Calculated properties

r²SCAN-D4//PBE0-D3(BJ) predicts that the gas-phase reaction Zr(NMe2)3(SMe) → Zr(NMe2)3 + SMe (remark: not checked against measurements) has a bond dissociation enthalpy (BDE) at 298 K of 359.4 kJ/mol. ωB97M(2)//PBE0-D3(BJ) predicts that the gas-phase reaction Ge(SMe)4 → Ge(SMe)3 + SMe (remark: not checked against measurements) has a bond dissociation enthalpy (BDE) at 298 K of 310.3 kJ/mol. PBE0-D3(BJ) gives the gas-phase reaction Mo(iPr-amd)3 → Mo(iPr-amd)2 + iPr-amd (iPr-amd: N,N'-diisopropylacetamidinato) (remark: not checked against measurements) a bond dissociation enthalpy (BDE) at 298 K of 359.6 kJ/mol and a reaction entropy ΔS_r (298 K, 1 bar) of 249 J/(mol K). ωB97M(2)//PBE0-D3(BJ) predicts that the gas-phase reaction S(OiPr)2 → S(OiPr) + OiPr (remark: not checked against measurements) has a bond dissociation enthalpy (BDE) at 298 K of 276.5 kJ/mol. CCSD(T)//PBE0-D3(BJ) gives the gas-phase reaction Zr(NMe2)4(AsH3) → Zr(NMe2)4 + AsH3 (remark: not checked against measurements; a ligand is only loosely held) a bond dissociation enthalpy (BDE) at 298 K of 15.4 kJ/mol. PBE0-D3(BJ) gives the gas-phase reaction Co(CO)2(NO)(CNMe) → Co(CO)2(NO) + CNMe (CNMe: methyl isocyanide) (remark: this method missed its lab check; the functionals disagree widely) a bond dissociation enthalpy (BDE) at 298 K of 156.9 kJ/mol and a reaction entropy ΔS_r (298 K, 1 bar) of 151 J/(mol K). CCSD(T)//PBE0-D3(BJ) predicts that the gas-phase reaction TePh2 → TePh + Ph (remark: not checked against measurements) has a bond dissociation enthalpy (BDE) at 298 K of 269.4 kJ/mol. PBE0-D3(BJ) predicts that the gas-phase reaction Ti(NCO)4 → Ti(NCO)3 + NCO (remark: not checked against measurements) has a bond dissociation enthalpy (BDE) at 298 K of 397.9 kJ/mol and a reaction entropy ΔS_r (298 K, 1 bar) of 181 J/(mol K). PBE0-D3(BJ) gives the gas-phase reaction InBr3(CO) → InBr3 + CO (remark: this method missed its lab check) a bond dissociation enthalpy (BDE) at 298 K of 28.1 kJ/mol and a reaction entropy ΔS_r (298 K, 1 bar) of 123 J/(mol K). ωB97M-V//PBE0-D3(BJ) gives the gas-phase reaction SnCl3(OtBu) → SnCl3 + OtBu (remark: not checked against measurements) a bond dissociation enthalpy (BDE) at 298 K of 310.2 kJ/mol, a G(products) − G(reactants) at 298 K and 1 bar of 255 kJ/mol, a G(products) − G(reactants) at 500 K and 1 bar of 216 kJ/mol and a G(products) − G(reactants) at 700 K and 1 bar of 176 kJ/mol. CCSD(T)//PBE0-D3(BJ) gives the gas-phase reaction GaMe2(NH2) → GaMe2 + NH2 (remark: not checked against measurements) a bond dissociation enthalpy (BDE) at 298 K of 395.8 kJ/mol. r²SCAN-D4//PBE0-D3(BJ) predicts that the gas-phase reaction SnH3Cl → SnH3 + Cl has a bond dissociation enthalpy (BDE) at 298 K of 383.3 kJ/mol. ωB97M-V//PBE0-D3(BJ) gives the gas-phase reaction BCl2(NEtMe) → BCl2 + NEtMe (remark: not checked against measurements) a bond dissociation enthalpy (BDE) at 298 K of 527.0 kJ/mol, a G(products) − G(reactants) at 298 K and 1 bar of 469 kJ/mol, a G(products) − G(reactants) at 500 K and 1 bar of 430 kJ/mol and a G(products) − G(reactants) at 700 K and 1 bar of 391 kJ/mol. ωB97M(2)//PBE0-D3(BJ) predicts that the gas-phase reaction Ti(MeCp)Me3 → Ti(MeCp)Me2 + Me has a bond dissociation enthalpy (BDE) at 298 K of 243.0 kJ/mol. PBE0-D3(BJ) gives the gas-phase reaction Ru(dmp)2 → Ru(dmp) + dmp (dmp: 3-dimethylaminopropyl) (remark: not checked against measurements; a ground state's spin is unsure) a bond dissociation enthalpy (BDE) at 298 K of 370.4 kJ/mol and a reaction entropy ΔS_r (298 K, 1 bar) of 251 J/(mol K). r²SCAN-D4//PBE0-D3(BJ) gives the gas-phase reaction GaH2(nPr) → GaH2 + nPr (remark: not checked against measurements) a bond dissociation enthalpy (BDE) at 298 K of 274.4 kJ/mol. ωB97M(2)//PBE0-D3(BJ) gives the gas-phase reaction Cd(OH) → Cd + OH (remark: not checked against measurements) a bond dissociation enthalpy (BDE) at 298 K of 141.6 kJ/mol. ωB97M-V//PBE0-D3(BJ) predicts that the gas-phase reaction HfF(OMe)3 → HfF(OMe)2 + OMe (remark: not checked against measurements) has a bond dissociation enthalpy (BDE) at 298 K of 489.1 kJ/mol, a G(products) − G(reactants) at 298 K and 1 bar of 432 kJ/mol, a G(products) − G(reactants) at 500 K and 1 bar of 390 kJ/mol and a G(products) − G(reactants) at 700 K and 1 bar of 348 kJ/mol. ωB97M(2)//PBE0-D3(BJ) gives the gas-phase reaction CoCp(chd) → Co(chd) + Cp (chd: 1,3-cyclohexadiene) (remark: not checked against measurements; far from the other functionals; a ground state's spin is unsure) a bond dissociation enthalpy (BDE) at 298 K of 627.9 kJ/mol. CCSD(T)//PBE0-D3(BJ) predicts that the gas-phase reaction AlMeCl2(NH2Me) → AlMeCl2 + MeNH2 has a bond dissociation enthalpy (BDE) at 298 K of 149.6 kJ/mol. ωB97M(2)//PBE0-D3(BJ) gives the gas-phase reaction SnMe3(nPr) → SnMe3 + nPr a bond dissociation enthalpy (BDE) at 298 K of 283.7 kJ/mol. PBE0-D3(BJ) predicts that the gas-phase reaction GaCl2(hmds) → GaCl2 + hmds (hmds: bis(trimethylsilyl)amido) (remark: not checked against measurements) has a bond dissociation enthalpy (BDE) at 298 K of 370.7 kJ/mol and a reaction entropy ΔS_r (298 K, 1 bar) of 209 J/(mol K). ωB97M(2)//PBE0-D3(BJ) gives the gas-phase reaction GeCl4(PH3) → GeCl4 + PH3 (remark: not checked against measurements; a ligand is only loosely held) a bond dissociation enthalpy (BDE) at 298 K of 2.5 kJ/mol. PBE0-D3(BJ) gives the gas-phase reaction Si(NMe2)3(NSi2H6) → Si(NMe2)3 + NSi2H6 (NSi2H6: disilylamido) (remark: not checked against measurements) a bond dissociation enthalpy (BDE) at 298 K of 482.0 kJ/mol and a reaction entropy ΔS_r (298 K, 1 bar) of 230 J/(mol K). PBE0-D3(BJ) gives the gas-phase reaction GeH3(OtBu) → GeH2(OtBu) + H a bond dissociation enthalpy (BDE) at 298 K of 330.5 kJ/mol and a reaction entropy ΔS_r (298 K, 1 bar) of 119 J/(mol K). ωB97M(2)//PBE0-D3(BJ) gives the gas-phase reaction RuCpH(CO)2 → RuH(CO)2 + Cp (remark: not checked against measurements; far from the other functionals) a bond dissociation enthalpy (BDE) at 298 K of 500.8 kJ/mol. PBE0-D3(BJ) gives the gas-phase reaction PH2(SiMe3) → PH2 + SiMe3 a bond dissociation enthalpy (BDE) at 298 K of 307.6 kJ/mol and a reaction entropy ΔS_r (298 K, 1 bar) of 158 J/(mol K). r²SCAN-D4//PBE0-D3(BJ) gives the gas-phase reaction Si(NMe2)3(NEt2) → Si(NMe2)3 + NEt2 (remark: not checked against measurements) a bond dissociation enthalpy (BDE) at 298 K of 367.1 kJ/mol. ωB97M-V//PBE0-D3(BJ) gives the gas-phase reaction BMe(NH2)2 → BMe(NH2) + NH2 (remark: not checked against measurements) a bond dissociation enthalpy (BDE) at 298 K of 539.7 kJ/mol, a G(products) − G(reactants) at 298 K and 1 bar of 489 kJ/mol, a G(products) − G(reactants) at 500 K and 1 bar of 454 kJ/mol and a G(products) − G(reactants) at 700 K and 1 bar of 420 kJ/mol. ωB97M(2)//PBE0-D3(BJ) predicts that the gas-phase reaction SiPh(NMe2)3 → Si(NMe2)3 + Ph (remark: not checked against measurements) has a bond dissociation enthalpy (BDE) at 298 K of 441.9 kJ/mol. ωB97M(2)//PBE0-D3(BJ) gives the gas-phase reaction ZnCl(OH) → ZnCl + OH (remark: not checked against measurements) a bond dissociation enthalpy (BDE) at 298 K of 409.9 kJ/mol. ωB97M(2)//PBE0-D3(BJ) predicts that the gas-phase reaction ZrF4(C2H4) → ZrF4 + C2H4 (remark: not checked against measurements) has a bond dissociation enthalpy (BDE) at 298 K of 30.3 kJ/mol.